First-principles data

PET-OMat-S (machine-learned potential) gives ordered Ba0.5Sr0.5Zn2InGa [Amm2] a G_VRH of 20.91 GPa, a VRH-averaged elastic modulus E of 53.91 GPa, an isotropic Poisson ratio (VRH) of 0.289, a longitudinal sound velocity v_l (polycrystalline) of 3.442 km/s, a S-wave velocity of the polycrystalline material of 1.875 km/s and a Debye temperature (elastic) of 216.2 K.
PET-OMat-S (machine-learned potential) predicts that W3Mo3Ru2 [P-4m2] has a G_VRH of 60.26 GPa, a VRH-averaged elastic modulus E of 167.9 GPa, an elastic stiffness constant C11 of 308.0 GPa, an elastic stiffness constant C12 of 240.2 GPa, an elastic stiffness constant C13 of 239.5 GPa and an elastic stiffness constant C33 of 310.7 GPa.
PET-OMAD-S (machine-learned potential) predicts that B3As2Sb [P3m1] has a G_VRH of 88.24 GPa, a VRH-averaged elastic modulus E of 212.6 GPa, an elastic stiffness constant C11 of 246.3 GPa, an elastic stiffness constant C12 of 58.35 GPa, an elastic stiffness constant C13 of 49.14 GPa and an elastic stiffness constant C33 of 273.6 GPa.
SevenNet-l3i5 (machine-learned potential) gives MoPt2Ag [P4/mmm] a G_VRH of 50.71 GPa, a VRH-averaged elastic modulus E of 139.0 GPa, an elastic stiffness constant C11 of 302.6 GPa, an elastic stiffness constant C12 of 96.95 GPa, an elastic stiffness constant C13 of 137.4 GPa and an elastic stiffness constant C33 of 259.5 GPa.
MACE-MPA-0 (machine-learned potential) predicts that TiRh5 [Cmmm] has a G_VRH of 122.2 GPa, a VRH-averaged elastic modulus E of 314.9 GPa, an isotropic Poisson ratio (VRH) of 0.288, a longitudinal sound velocity v_l (polycrystalline) of 6.132 km/s, a S-wave velocity of the polycrystalline material of 3.345 km/s and a Debye temperature (elastic) of 458.2 K.
MACE-MPA-0 (machine-learned potential) predicts that MgPd2Cu [Fm-3m] has a G_VRH of 33.90 GPa, a VRH-averaged elastic modulus E of 92.66 GPa, an elastic stiffness constant C11 of 128.0 GPa, an elastic stiffness constant C12 of 109.6 GPa, an elastic stiffness constant C44 of 74.56 GPa and an isotropic Poisson ratio (VRH) of 0.367.
PET-OMat-S (machine-learned potential) gives SrVO2 [C2/m] (remark: doubtful) a G_VRH of 72.66 GPa, a VRH-averaged elastic modulus E of 178.8 GPa, an isotropic Poisson ratio (VRH) of 0.230, a longitudinal sound velocity v_l (polycrystalline) of 6.307 km/s, a S-wave velocity of the polycrystalline material of 3.734 km/s and a Debye temperature (elastic) of 516.0 K.
PET-OMat-S (machine-learned potential) predicts that AlGa2Ge [P4/mmm] has a G_VRH of 14.13 GPa, a VRH-averaged elastic modulus E of 39.38 GPa, an elastic stiffness constant C11 of 76.85 GPa, an elastic stiffness constant C12 of 61.92 GPa, an elastic stiffness constant C13 of 49.43 GPa and an elastic stiffness constant C33 of 79.66 GPa.
MACE-MPA-0 (machine-learned potential) predicts that Y3InN [Pm-3m] has a G_VRH of 58.07 GPa, a VRH-averaged elastic modulus E of 141.6 GPa, an elastic stiffness constant C11 of 150.2 GPa, an elastic stiffness constant C12 of 50.77 GPa, an elastic stiffness constant C44 of 64.40 GPa and an isotropic Poisson ratio (VRH) of 0.219.
MACE-MPA-0 (machine-learned potential) gives LiAgPb2Br6 [R3] a G_VRH of 5.39 GPa, a VRH-averaged elastic modulus E of 14.89 GPa, an elastic stiffness constant C11 of 29.83 GPa, an elastic stiffness constant C12 of 20.02 GPa, an elastic stiffness constant C13 of 15.93 GPa and an elastic stiffness constant C33 of 25.76 GPa.
PET-OMAD-S (machine-learned potential) predicts that CaMgTe2 [R-3m] has a G_VRH of 28.17 GPa, a VRH-averaged elastic modulus E of 70.29 GPa, an elastic stiffness constant C11 of 82.78 GPa, an elastic stiffness constant C12 of 27.41 GPa, an elastic stiffness constant C13 of 29.62 GPa and an elastic stiffness constant C33 of 78.53 GPa.
GGA-PBEsol gives Na2TlPSe4 [I-42m] a G_VRH of 5.18 GPa, a VRH-averaged elastic modulus E of 14.44 GPa, an elastic stiffness constant C11 of 44.90 GPa, an elastic stiffness constant C12 of 17.57 GPa and an elastic stiffness constant C13 of 14.04 GPa.
PET-OMat-S (machine-learned potential) predicts that ordered In0.75Al0.25Sb0.25As0.75 [Amm2] has a G_VRH of 25.80 GPa, a VRH-averaged elastic modulus E of 65.75 GPa, an isotropic Poisson ratio (VRH) of 0.274, a calculated Vickers hardness (empirical relation) of 3.895 GPa, a longitudinal sound velocity v_l (polycrystalline) of 4.065 km/s and a S-wave velocity of the polycrystalline material of 2.267 km/s.
PET-MAD-S 1.6 (machine-learned potential) gives Al5P3As2 [R3m] a G_VRH of 44.23 GPa, a VRH-averaged elastic modulus E of 110.8 GPa, an elastic stiffness constant C11 of 142.0 GPa, an elastic stiffness constant C12 of 45.09 GPa, an elastic stiffness constant C13 of 35.87 GPa and an elastic stiffness constant C33 of 152.5 GPa.
SevenNet-l3i5 (machine-learned potential) gives Ag3BiSe4 [P-43m] a G_VRH of 6.95 GPa, a VRH-averaged elastic modulus E of 19.69 GPa, an elastic stiffness constant C11 of 45.46 GPa, an elastic stiffness constant C12 of 36.38 GPa, an elastic stiffness constant C44 of 9.24 GPa and an isotropic Poisson ratio (VRH) of 0.417.
PET-MAD-S 1.6 (machine-learned potential) predicts that Ni4SeO3 [I-42m] has a G_VRH of 35.38 GPa, a VRH-averaged elastic modulus E of 99.30 GPa, a highest zone-center phonon frequency of the computed cell of 651.4 cm-1, a NiO–NiSe mixing energy (P42/mmc endmembers as reference) of 218.9 meV per atom, an isotropic Poisson ratio (VRH) of 0.403 and a longitudinal sound velocity v_l (polycrystalline) of 5.798 km/s.
PET-OMat-S (machine-learned potential) gives WTi3N4 [P3m1] a G_VRH of 43.14 GPa, a VRH-averaged elastic modulus E of 121.3 GPa, an elastic stiffness constant C11 of 273.6 GPa, an elastic stiffness constant C12 of 173.8 GPa, an elastic stiffness constant C13 of 187.0 GPa and an elastic stiffness constant C33 of 298.0 GPa.
PET-OMat-S (machine-learned potential) gives Zr2TiPdSi4 [Pm] a G_VRH of 50.54 GPa, a VRH-averaged elastic modulus E of 134.9 GPa, an isotropic Poisson ratio (VRH) of 0.335, a longitudinal sound velocity v_l (polycrystalline) of 5.971 km/s, a S-wave velocity of the polycrystalline material of 2.976 km/s and a Debye temperature (elastic) of 391.8 K.
MACE-MPA-0 (machine-learned potential) predicts that SrMgCuGa [R3m] has a G_VRH of 17.91 GPa, a VRH-averaged elastic modulus E of 45.53 GPa, an elastic stiffness constant C11 of 77.03 GPa, an elastic stiffness constant C12 of 25.81 GPa, an elastic stiffness constant C13 of 22.26 GPa and an elastic stiffness constant C33 of 32.54 GPa.
MACE-MPA-0 (machine-learned potential) gives LaY3C8 [Immm] a G_VRH of 31.81 GPa, a VRH-averaged elastic modulus E of 86.49 GPa, a highest zone-center phonon frequency of the computed cell of 1673 cm-1, an YC2–LaC2 mixing energy (I4/mmm endmembers as reference) of 32.23 meV per atom, an isotropic Poisson ratio (VRH) of 0.359 and a longitudinal sound velocity v_l (polycrystalline) of 5.572 km/s.
MACE-MPA-0 (machine-learned potential) predicts that ZrNiGe2 [P4/nmm] has a G_VRH of 71.56 GPa, a VRH-averaged elastic modulus E of 178.2 GPa, an elastic stiffness constant C11 of 212.4 GPa, an elastic stiffness constant C12 of 85.16 GPa, an elastic stiffness constant C13 of 90.10 GPa and an elastic stiffness constant C33 of 127.2 GPa.
EAM (force field) predicts that TiFe3Al2 [P4/mmm] has a G_VRH of 35.38 GPa, a VRH-averaged elastic modulus E of 93.41 GPa, an elastic stiffness constant C11 of 121.8 GPa, an elastic stiffness constant C12 of 78.00 GPa, an elastic stiffness constant C13 of 78.56 GPa and an elastic stiffness constant C33 of 86.12 GPa.
SevenNet-0 (machine-learned potential) gives KAgZn3S4 [Cm] a G_VRH of 13.57 GPa, a VRH-averaged elastic modulus E of 36.49 GPa, a highest zone-center phonon frequency of the computed cell of 295.8 cm-1, an isotropic Poisson ratio (VRH) of 0.344, a longitudinal sound velocity v_l (polycrystalline) of 3.832 km/s and a S-wave velocity of the polycrystalline material of 1.867 km/s.
PET-OMAD-S (machine-learned potential) predicts that YHfCu4 [P4/mmm] has a G_VRH of 40.81 GPa, a VRH-averaged elastic modulus E of 108.9 GPa, an elastic stiffness constant C11 of 129.7 GPa, an elastic stiffness constant C12 of 102.1 GPa, an elastic stiffness constant C13 of 88.39 GPa and an elastic stiffness constant C33 of 173.0 GPa.